Calculated properties

Q: What does DFT-PBEsol give for Zn2SeTe (space group Pm) (ordering with Pm symmetry, 56% of pairs unlike)?
A: The formation energy is -0.52 eV/atom.

Task: estimate the r²SCAN+rVV10 result for VBiC2 (space group R3m).
Answer: formation energy 0.84 eV/atom